First-principles data

When a Ga atom (bonded to 4 O; 3.92 Å from the defect) at interstitial H (charge -1; as a hydroxyl; nearest metals Ga at 2.4 Å, Ga at 2.6 Å, Zn at 2.9 Å, In at 2.9 Å and Zn at 3.0 Å) in a-InGaZnO4 is calculated with HSE06 on r2SCAN geometries (remark: such values missed their lab check; a learned potential made the glass; it may ionize in a larger cell; metals trap two of the electrons, and in HSE06 such forms are almost never as stable as charge +1; includes a lasting rearrangement of the glass), the ⁷¹Ga quadrupole coupling C_Q (eQV_zz/h) is 13.9 MHz.